Calculated properties

| formula | space group | system | functional | remark | result | measured |
|---|---|---|---|---|---|---|
| dicalcium nitride (Ca2N) | - | thin film exposing the (11-20) face, ~9 Å thick, outermost Ca replaced by Sr | rVV10 | - | density of states within about 0.2 eV of the Fermi level 0.410 states/eV per atom | - |
| cubic CdZnIn4O8 (cadmium zinc indium oxide) | F-43m | neutral Zn-on-In antisite (ZnIn), 28-atom simulation cell | DFT-PBE | - | calculated widest gap near the Fermi level 0.720 eV; calculated gap between filled and empty levels 0.000 eV | - |
| Si2P2S | Cmc21 | - | DFT-HSE06 | - | calculated smallest direct gap 2.167 eV | - |
| cubic intermetallic BaSrPb6 | Fm-3m | - | DFT-r2SCAN | - | density 9.425 g/cm³; mean distance to the nearest neighbour 3.576 Å; lattice constant a 10.11 Å; mean distance from Sr to its 12 nearest neighbours 3.576 Å; mean distance from Ba to its 12 nearest neighbours 3.576 Å | - |
| trigonal WNbS3Te | P3m1 | neutral vacant S site (VS) (site 2 of 3), 24-atom simulation cell | PBE+D3(BJ) | - | mean outward shift of the defect site's first shell of neighbours -0.082 Å; largest shift of a host atom 0.137 Å | - |
| monoclinic MgCd2Zn3O6 (magnesium cadmium zinc oxide) | C2 | (100)-oriented surface, 5.1 Å thick film | DFT-r2SCAN | - | electron affinity 4.03 eV | - |
| zincblende aluminum nitride | - | Cd substitutional on Al (CdAl), site fraction 1/27 | HSE03 | - | calculated widest gap near the Fermi level 3.396 eV; calculated gap between filled and empty levels 0.000 eV; net spin moment of the cell 1 μB; largest spin moment on one atom 0.140 μB | undoped AlN (zinc blende, F-43m): band gap = 5.34 eV (indirect) |
| TiNbGeSi3 | C2 | (100) surface, 4.2 Å film | DFT-PBEsol | - | surface energy 1.77 J/m2 | - |
| chalcopyrite copper aluminum disulfide | I-42d | - | r2SCAN+D3(BJ) | - | calculated band gap 2.12 eV | band gap = 3.5 eV (chalcopyrite) |
| TiNbInC | P-6m2 | (11-20) surface, 4.7 Å film | DFT-PBEsol | doubtful | density of states within about 0.2 eV of the Fermi level 0.557 states/eV per atom | - |
| tetragonal PbSnSe2 (lead tin selenide) | P4/nmm | (100)-oriented surface, 6.5 Å thick film | DFT-HSE06 | - | electron affinity 3.85 eV | - |
| orthorhombic FeNiB2 (iron nickel boride) | Pmn21 | (100)-oriented surface, 7.7 Å thick film | RPBE | doubtful | calculated band gap 0.00 eV | - |